{"formula": "theta-alumina", "case": "V_Al-mediated Hf_Al diffusion, path: the lowest for long-range travel along one line, charge -2", "xc": "r2SCAN", "remark": "not checked against measurements", "migration barrier [eV]": 2.55}
{"formula": "rhodium silicide", "sg": "Pnma", "case": "Ag-on-Si substitution (AgSi), rich limits set by the pure elements or spontaneous vacancies, ignoring other compounds", "xc": "RPBE on r2SCAN geometries", "remark": "not checked against measurements", "solution energy (Rh-rich, Ag from bulk Ag) [eV]": 1.70, "solution energy (Si-rich, Ag from bulk Ag) [eV]": 3.28}
{"formula": "Cu(acac)2* → Cu(acac)* + acac* on C₂H₅-modified Al-terminated θ-CuAl₂(001) (C₂H₅ coverage 2.7 nm⁻²)", "case": "1.83 nm² cell, acac: acetylacetonate", "xc": "optB88-vdW//rev-vdW-DF2", "remark": "the same calculation in rev-vdW-DF2 missed its lab check on clean surfaces' barriers; the surface itself rearranges; it may split as it lands; the saddle has no imaginary mode on a rigid slab; an earlier saddle may be higher", "activation barrier from the adsorbed reactant [eV]": 0.51}
{"formula": "F⁻-induced Hf–N scission under aqueous conditions in the HfF₃-NHHf(OH)₃ cluster model of an oxidized hafnium nitride surface", "case": "3 further explicit waters, etchant at 1 mol/L, a path on which the metal first binds the new group", "xc": "PBE0-D3(BJ)/SMD//B3LYP-D4", "remark": "this method missed its lab check; includes the metal's uptake of water; the metal may hold too few waters; forms with a further bridge, which can be much lower, were left out", "Gibbs energy of the reactant complex relative to the separated reactants (25 °C) [kJ/mol]": -141.6, "Gibbs energy of the first transition state relative to the separated reactants (Hf-F forms, 25 °C) [kJ/mol]": -124.6, "Gibbs energy of the intermediate relative to the separated reactants (with the bond whole and a new group other than water on the metal, 25 °C) [kJ/mol]": -206.1, "Gibbs energy of the second transition state relative to the separated reactants (Hf-N breaks, 25 °C) [kJ/mol]": -114.6, "Gibbs energy of the product complex relative to the separated reactants (25 °C) [kJ/mol]": -233.7}
{"formula": "amorphous La2Si2O7", "case": "reaction Si-O + HBr → Si-Br + H-O of one molecule with one Si-O bond, at one 1.66 Å bond picked for a low transition state, with the attacked Si bonded to 4 O, and the leaving O to 2 Si at an angle of 123° to the bond", "xc": "rev-vdW-DF2 on r2SCAN+rVV10 geometries", "remark": "barely checked against measurements; a learned potential made the glass; other bonds change too; probably about 0.2 eV too low, to judge by coupled cluster on molecules; the search is unsure in glasses with a metal; the highest of 2 saddles; the molecule is no longer intact at the start", "activation barrier (from the molecule's lowest state beside the bond) [eV]": 0.35}
{"formula": "reaction H2* → 2 H* on Ni-terminated δ-Ni2Si(100) (axes b < a < c) precovered with 13.4 Si per nm²", "case": "1.05 nm² cell", "xc": "harmonic transition-state theory on r2SCAN+rVV10//rev-vdW-DF2", "remark": "the same calculation in rev-vdW-DF2 missed its lab check on clean surfaces' barriers", "log10 of the forward rate constant in s⁻¹ (200 °C)": 4.0, "log10 of the forward rate constant in s⁻¹ (300 °C)": 5.0, "log10 of the forward rate constant in s⁻¹ (400 °C)": 5.7, "log10 of the reaction probability per collision from the gas (300 °C)": -6.5}
{"formula": "gas-phase reaction Ni(acac)2 + SiH₂I₂ → Ni(acac)I + SiH₂IOC(CH₃)(CHC(CH₃)(O))", "case": "acac: acetylacetonate", "xc": "PBE0-D3(BJ)//ωB97X-D3(BJ)", "remark": "not checked against measurements; the saddle lies below the separated products; a ground state's spin is unsure", "activation enthalpy at 298 K (from separated reactants, triplet path) [kJ/mol]": 8.3}
{"formula": "an O vacancy with added 2 F near the interface of SiO2 on the polar faces of 4H-SiC", "case": "2.6 Å into the amorphous SiO2 from interface 1, the Si face, (0001), of 4H-SiC against SiO2", "xc": "HISS", "remark": "one site in one model; shallow levels aren't counted", "stable charge across the gap of 4H-SiC [e]": 0.00}
{"formula": "an extra O atom in amorphous Ta39Al14N47", "case": "in one cell, at the highest saddle of the easiest endless path, with nearby atoms Ta 2.01, Ta 2.03, Ta 2.11, Ta 2.45 Å away, without zero-point energy", "xc": "r2SCAN", "remark": "not checked against measurements; a most stable site has a host atom moved to another place, and a lower one may have been missed; a lower path may have been missed; for H in metallic glasses such barriers are mostly above the measured ones; a learned potential made the glass", "activation energy of diffusion [eV]": 3.27}
{"formula": "amorphous Ga-Zn mixed oxide with a molar Ga-to-Zn ratio of 1:2", "case": "O atom (bonded to 2 Ga and 1 Zn; 3.37 Å from the defect) at an O vacancy holding two H (charge +2; as one H on metal and a hydroxyl; the missing O was bonded to 2 Ga and 1 Zn; nearest metals Ga at 1.9 Å, Ga at 1.9 Å, Ga at 2.9 Å, Zn at 3.0 Å and Zn at 3.3 Å)", "xc": "r2SCAN", "remark": "not checked against measurements; a learned potential made the glass; without the cell's charged background, about 0.2 eV higher per unit of positive charge; with the core hole its sign may differ", "initial-state O 1s binding-energy shift (relative to its element's mean in the defect-free film) [eV]": 0.34, "initial-state O 1s binding-energy shift (relative to the same atom without the defect) [eV]": 0.22}
{"formula": "an O vacancy in amorphous In-Ga-Zn oxide (In:Ga:Zn = 3:1:2)", "case": "168-atom sample no. 6", "xc": "HSE06 + transition-state theory with r2SCAN prefactors", "remark": "a learned potential made the glass; not checked against measurements; corrected for the glass's own relaxation; a lower path may be missing", "log10 of the defect's diffusivity in cm²/s (charge +2, at 100 °C)": -20.9}
{"formula": "the reaction Ta(CH3O)4(NH2)* → Ta(CH3O)3(NH2)* + CH3O* on N-terminated ε-TaN(10-11)", "xc": "harmonic transition-state theory on rev-vdW-DF2", "remark": "this method missed its lab check on barriers; a bond is so stretched that an adsorbate may be little more than its pieces", "log10 of the forward rate constant in s⁻¹ (200 °C)": 12.0, "log10 of the forward rate constant in s⁻¹ (300 °C)": 12.2, "log10 of the forward rate constant in s⁻¹ (400 °C)": 12.3}
{"formula": "GaAl3P4", "sg": "P-43m", "case": "Bi on Ga's site, an ordered alloy", "xc": "r2SCAN with HSE06 band edges", "remark": "spin-orbit coupling matters here, and is left out", "transition level above valence band (+2/+1) [eV]": 0.57, "transition level below conduction band (+2/+1) [eV]": 1.73, "transition level above valence band (+1/0) [eV]": 1.18, "transition level below conduction band (+1/0) [eV]": 1.12}
{"formula": "iridium monosilicide", "sg": "Pnma", "case": "I at a vacancy trap on the Ir sublattice, I next to 6 Si and 4 Ir, including the vacancy's formation, I taken from HI with release of H2, removed Ir referred to the pure element", "xc": "RPBE on rescaled r2SCAN geometries", "remark": "not checked against measurements", "solution energy (without zero-point energy) [eV]": 5.47, "solution energy (with zero-point energy from r2SCAN) [eV]": 5.49}
{"formula": "a-In–Ga–Zn–O with cation ratio In:Ga:Zn = 1:1:4", "case": "Ga atom (with a share of the trapped electrons; neighbours O at 1.93, 2.01, 2.01 and 2.08 Å; nearest metal Ga at 2.65 Å; 1.6 Å from the defect) at an O vacancy (charge 0; the missing O was bonded to 2 Ga and 2 Zn; nearest metals Ga at 1.5 Å, Ga at 1.6 Å, Zn at 2.5 Å, Zn at 2.8 Å and Zn at 3.3 Å)", "xc": "LAK on r2SCAN geometries", "remark": "such values missed their lab check; a learned potential made the glass; includes a lasting rearrangement of the glass; the sign means little, as η is near 1", "quadrupole coupling C_Q of ⁷¹Ga [MHz]": -8.5, "field-gradient asymmetry η": 0.81}
{"formula": "slab of GaN with Si₃N₄-covered polar faces", "case": "N atom (bonded to 1 N at 1.61 Å and 3 Si at 1.74 to 1.99 Å; 1.6 Å from the defect's centre; 4.7 Å into the amorphous Si3N4 from the interface at the Ga face (0001) of GaN) at an N dangling bond (backed by two Si) (charge +1; 3.6 Å into the amorphous Si3N4 from the interface at the Ga face (0001) of GaN) in a stack", "xc": "PBEsol ΔSCF on HSE06 geometries", "remark": "atoms' shifts narrowly missed their lab check; one small model of the interface; includes this model's interface dipole", "core-level N 1s binding-energy shift (relative to the mean line inside the GaN without the defect) [eV]": 2.64, "initial-state part of the N 1s shift (relative to the mean line inside the GaN without the defect) [eV]": 2.49, "final-state (screening) part of the N 1s shift (relative to the mean line inside the GaN without the defect) [eV]": 0.15}
{"formula": "α-calcium fluoride", "case": "F–La defect pair (Fᵢ–La_Ca), charge 0, atom: Ca with 9 F at 2.34 to 2.67 Å, 2.7 Å from the defect", "xc": "r2SCAN", "Bader charge of Ca (ground state) [e]": 1.70, "change in the Bader charge of Ca (from the perfect crystal) [e]": 0.01}
{"formula": "amorphous Ga-Zn mixed oxide with a molar Ga-to-Zn ratio of 1:1", "case": "Zn atom (neighbours O at 1.93, 1.97, 2.23 and 2.35 Å; H at 1.66 Å; nearest metal Ga at 2.76 Å; 1.66 Å from the defect) at interstitial H (charge -1; as H on metal; nearest metals Zn at 1.7 Å, Ga at 1.8 Å, Zn at 2.6 Å, Ga at 2.7 Å and Zn at 2.7 Å)", "xc": "LAK ΔSCF on r2SCAN geometries", "remark": "not checked against measurements; a learned potential made the glass; usually not the lowest form at this charge; without the cell's charged background, about 0.2 eV higher per unit of positive charge", "core-level Zn 2p binding-energy shift (relative to its element's mean in the defect-free film) [eV]": -0.12}
{"formula": "[Cr(C₂H₇NO)(C₂H₈NO)(OH)(H₂O)₂]³⁺(aq)", "case": "octahedral, quartet, ligand bound by 2 alcohol OH and 1 amine N, protonated at amine N and coordinated alcohol O ×2; ligand, in any protonation state: ethanolamine", "xc": "ωB97M-V/SMD//B3LYP-D4 with 12 explicit outer waters", "total intrinsic atomic orbital charge on the outer waters [e]": 0.62}
{"formula": "the reaction N2H4* → NH2NH* + H* on Mo(110) precovered with 2.7 N(CH3)2 per nm²", "case": "1.12 nm² cell", "xc": "harmonic transition-state theory on RPBE//rev-vdW-DF2", "remark": "any barrier to entering the layer is left out", "log10 of the reaction probability per collision from the gas (300 °C, if the layer doesn't block it)": -4.4}
{"formula": "[Ce(C₁₀H₁₂N₂O₈)(OH)]²⁻ anion in water", "case": "roughly pentagonal bipyramidal, doublet, ligand bound by 2 amine N and 4 carboxyl O; ligand, in any protonation state: ethylenediaminetetraacetate", "xc": "B3LYP-D4/C-PCM with 12 explicit outer waters", "mean bond length from Ce to the ligand's carboxyl O [Å]": 2.482, "mean bond length from Ce to the ligand's amine N [Å]": 2.775, "mean bond length from Ce to hydroxide [Å]": 2.363, "number of hydrogen bonds donated to the outer waters": 0.00, "number of hydrogen bonds accepted from the outer waters": 14}
{"formula": "amorphous In-Zn mixed oxide with a molar In-to-Zn ratio of 1:5", "case": "Zn atom (bonded to 4 O; 3.71 Å from the defect) at interstitial H (charge -1; as H on metal; nearest metals Zn at 1.7 Å, Zn at 1.8 Å, Zn at 2.2 Å, Zn at 2.7 Å and Zn at 2.7 Å)", "xc": "LAK on r2SCAN geometries", "remark": "such values missed their lab check; a learned potential made the glass; usually not the lowest form at this charge", "quadrupole coupling C_Q of ⁶⁷Zn [MHz]": 17.1}
{"formula": "clean InAs(110) surface", "case": "reaction SiH4(g) → SiH3* + H* (dissociative adsorption; SiH3 goes to the As atom and H to the In atom) at two bonded surface atoms (bare In and bare As), 1.57 nm² cell", "xc": "transition-state theory on HSE06-D3(BJ)//r2SCAN+rVV10", "remark": "r2SCAN+rVV10 missed its lab check on barriers", "log10 of the rate of crossing the barrier in s⁻¹ (from the gas at 1 Torr, per free site, 400 °C)": -3.7, "log10 of the rate of crossing the barrier in s⁻¹ (from the gas at 1 Torr, per free site, 550 °C)": -2.5, "log10 of the rate of crossing the barrier in s⁻¹ (from the gas at 1 Torr, per free site, 700 °C)": -1.7, "log10 of the rate constant of crossing the barrier in s⁻¹ (from the adsorbed state, 400 °C)": 2.6, "log10 of the rate constant of crossing the barrier in s⁻¹ (from the adsorbed state, 550 °C)": 4.2, "log10 of the rate constant of crossing the barrier in s⁻¹ (from the adsorbed state, 700 °C)": 5.4}
{"formula": "2H-WSe2", "sg": "P63/mmc", "case": "N on Se's site, net spin 1 μB at charge 0 and 0 μB at charge -1", "xc": "r2SCAN", "remark": "such values missed their lab check", "emission width at 0 K (electron capture at charge 0) [eV]": 0.05, "emission width at 0 K (hole capture at charge -1) [eV]": 0.05}
{"formula": "reaction AlH3(N(CH3)3)* → AlH3* + N(CH3)3* on Al-terminated Al3Ti(110) precovered with 3.6 CH3CH(CH3)O per nm²", "case": "1.4 nm² cell", "xc": "harmonic transition-state theory on rev-vdW-DF2", "remark": "this method missed its lab check on clean surfaces' barriers; the layer rearranges into a higher form than its reference, and a lower one may exist; the barrier may be far too high, as the top wasn't joined to the reactant; no saddle, as the path falls straight to the products; may be too fast, as any rise to the separated fragments isn't counted", "log10 of the forward rate constant in s⁻¹ (200 °C)": 6.2, "log10 of the forward rate constant in s⁻¹ (300 °C)": 7.4, "log10 of the forward rate constant in s⁻¹ (400 °C)": 8.3, "log10 of the reaction probability per collision from the gas (300 °C, if the layer doesn't block it)": -4.8}
{"formula": "Al substituting for Zr near the a-ZrO₂/a-Al₂O₃ interface", "case": "2.7 Å into the amorphous ZrO2 from interface 1, at a site bonded to 8 O", "xc": "TASK", "remark": "one site in one model; includes a wider rearrangement of the stack; involves a charge at which the stack's own anions bond to each other; not converged with the cell's size; the same calculation in HSE06 missed its lab check", "effective correlation energy U (charge 0) [eV]": -0.48}
{"formula": "ruthenium", "sg": "P6₃/mmc", "case": "cleavage fracture on a (0001) plane decorated with Al_Ru substitutional defects, 5.26 Al per nm² or 1 per 3 primitive cells of the plane, neutral cell, cut between atomic planes 2.13 Å apart", "xc": "RPBE on rescaled r2SCAN geometries", "remark": "not checked against measurements", "change in the rigid work of separation per Al atom (from the pure crystal's) [eV]": -0.99, "peak traction (in rigid separation, estimated at r2SCAN's peak opening) [GPa]": 31.0, "relative change in the peak traction (from the pure crystal's, estimated at r2SCAN's peak opening) [%]": -11.3}
{"formula": "monoclinic zirconia", "sg": "P2₁/c", "case": "Mo-on-Zr substitution (MoZr), charge 0, spin 1, about C1 symmetry, nucleus: Zr with 7 O at 2.06 to 2.26 Å, 3.45 Å from the atom with the most spin", "xc": "HSE06", "remark": "hardly checked against measurements for such a metal; the isotropic part is numerically unsure by about 3 MHz; the isotropic part lacks core polarization", "isotropic ⁹¹Zr hyperfine coupling a [MHz]": -4.50}
{"formula": "SiH₃SiH₂ on O-precovered (12.3 O/nm²) Ru/Si-terminated CsCl-type RuSi(110)", "case": "0.97 nm² cell", "xc": "optB88-vdW//rev-vdW-DF2", "remark": "the same calculation in rev-vdW-DF2 missed its lab check on clean surfaces; the surface itself rearranges; the layer rearranges into a lower form than its reference; the search may have missed a lower arrangement of the layer; may include a further rebuilding of the surface", "formation energy (against SiH4(g) and H2(g)) [eV]": -0.16}
{"formula": "bare CoSi2(111), ending in a Si-Co-Si trilayer", "case": "ordered monolayer of the carboxylic acid C9H18O2 (R-COOH → RCOO* + ½ H2, R = octyl), 5.47 molecules per nm², 2 per cell", "xc": "BEEF-vdW on rev-vdW-DF2 geometries", "remark": "not checked against measurements", "work function of the uncoated surface [eV]": 5.36}
{"formula": "adsorbate-free Co(0001)", "case": "adsorbed product of the step AlMe* → Al* + Me* (earlier: AlMe3 monomer dissociates at its bond to Me, then the fragment gives Me to the face), coverage 1.19 per nm²", "xc": "r2SCAN on r2SCAN+rVV10 geometries", "remark": "the product may have lower forms", "work function with the adsorbate [eV]": 3.87}
{"formula": "gas-phase ligand-exchange reaction SiCl(CH₂CH₃)(CH₃)₂ + Zn(C₂H₅)₂ → SiCl(CH₂CH₃)₂(CH₃) + Zn(C₂H₅)(CH₃)", "xc": "PW6B95-D3(BJ)//ωB97X-D3(BJ)", "remark": "not checked against measurements", "reaction enthalpy at 298 K [kJ/mol]": -10.0}